formula & symmetry & system & theory & remark & result & experiment \\
\hline
CoNi$_2$Ga$_2$Ge & Cmmm & - & r2SCAN & - & net magnetic moment μ 0.00 μ_B/atom & - \\
Ca$_4$ScN$_3$ & R$\bar{3}$m & - & r2SCAN & - & density ρ 2.57 g/cm^3; energy relative to competing phases 72 meV atom⁻¹; cohesive energy per atom 4.49 eV per atom; DOS at E$_F$ 0.18 per eV per atom & - \\
Mg$_3$B$_4$O & P$\bar{3}$m1 & spin-orbit: if heavy & r2SCAN & - & α²F-weighted log-average phonon energy from r2SCAN, including any correction for SOC 61.8 meV; intrinsic London penetration depth from r²SCAN, with any correction for spin-orbit coupling 52 nm; ξ$_{clean}$ (r²SCAN, incl. spin-orbit coupling correction, if any) 45 nm; r2SCAN Fermi-surface spread of the superconducting gap Δ$_k$, including any spin-orbit correction 164 %; electron–phonon coupling constant times mean square phonon energy (r2SCAN, including any spin–orbit correction) 2933 meV² & - \\
ordered Mg$_{0.25}$Hg$_{0.75}$As$_4$ & P1 & temperature: 600, carriers: electrons, doping: 19 & r2SCAN & - & ratio of the maximum n-type power factor along the best axis to the worst-axis power factor at the same carrier concentration (AMSET, 600 K) 1.1; maximum n-type thermoelectric figure of merit at 600 K for an assumed κ$_L$ 0.69; electron deformation potential 1.2 eV; clamped-ion permittivity ε$_∞$ used for AMSET transport calculations 14.3; low-frequency dielectric constant used as input to AMSET 19.3; effective polar optical phonon energy ħω_po 9 meV & - \\
yttrium oxide (Y$_2$O$_3$) & R$\bar{3}$c & temperature: 300 & r2SCAN & - & max. principal κ$_L$ (300 K, BTE, r2SCAN) 13.73 W/m-K; r2SCAN-BTE orientationally averaged lattice thermal conductivity at 300 K in the isotopically pure limit 13.36 W/m-K; four-phonon scattering rate of heat-carrying phonons normalized to their total rate at 300 K (Boltzmann equation, r2SCAN functional) 3.0 %; phonon mean-free-path at a normalised accumulated thermal conductivity of 0.5 at 300 K (Peierls–Boltzmann equation, r²SCAN) 92.2 nm; phononic thermal conductivity κ$_{ph}$ parallel to the crystallographic a axis at 300 K from the BTE at the r2SCAN level 13.73 W/m-K; lattice thermal cond. κ$_{latt}$ ∥ b (T = 300 K, r2SCAN, Boltzmann eq.) 13.73 W/m-K & Y2O3 (cubic, Ia-3): thermal conductivity 14 W/(m K) (polycrystal, 300 K) \\
vanadium pentoxide (V$_2$O$_5$) & P4/n & - & HSE06 & - & net magnetic moment μ 0.00 μ_B/atom & - \\
Dy$_2$ScAlO$_6$ & P2$_1$/c & gap: G0W0 & G0W0@r²SCAN & 4f levels left out & calculated G0W0 direct quasiparticle gap 7.49 eV & - \\
Pd$_3$B$_2$ & R$\bar{3}$c & - & r2SCAN & - & density ρ 9.51 g/cm^3; energy relative to competing phases 103 meV atom⁻¹; cohesive energy per atom 5.08 eV per atom; DOS at E$_F$ 0.17 per eV per atom & - \\
Mg$_3$Ta$_4$ReAu$_4$ & P4/mmm & - & r2SCAN & - & net magnetic moment μ 0.00 μ_B/atom & - \\
V$_3$Co$_2$PN & P3m1 & - & r2SCAN & - & E$_f$ -0.44 eV per atom & - \\
RbLuF$_4$ & P2$_1$/c & - & HSE06, on the structure from r²SCAN, of the electrons alone, at long wavelengths & - & HSE06 refractive index 1.450; optical birefringence from the HSE06 hybrid functional 0.020 & - \\
thallium indium disulfide-III & - & temperature: 300 & r2SCAN & - & max. principal κ$_L$ (300 K, BTE, r2SCAN) 1.41 W/m-K; r2SCAN-BTE orientationally averaged lattice thermal conductivity at 300 K in the isotopically pure limit 1.25 W/m-K; four-phonon scattering rate of heat-carrying phonons normalized to their total rate at 300 K (Boltzmann equation, r2SCAN functional) 18.1 %; phonon mean-free-path at a normalised accumulated thermal conductivity of 0.5 at 300 K (Peierls–Boltzmann equation, r²SCAN) 4.3 nm; phononic thermal conductivity κ$_{ph}$ parallel to the crystallographic a axis at 300 K from the BTE at the r2SCAN level 1.41 W/m-K; lattice thermal cond. κ$_{latt}$ ∥ b (T = 300 K, r2SCAN, Boltzmann eq.) 1.41 W/m-K & - \\
Ti$_3$N & R$\bar{3}$c & (01$\bar{1}$2) facet & r2SCAN & - & vacuum work function 3.88 eV & - \\
Mn$_2$SnO$_6$ & P$\bar{3}$1m & - & r²SCAN+U & - & volume 10.1 Å³ per atom & - \\
ordered Ga$_{0.5}$Al$_{0.5}$N & R3m & (11$\bar{2}$0) facet & r2SCAN & - & ionization potential (IP) 5.76 eV & - \\
Ti$_3$Ta$_3$N$_7$ & R3 & wavelength: 633, thickness: 10 & PBEsol, from the optical spectrum & - & Drude plasma frequency 2.88 eV & - \\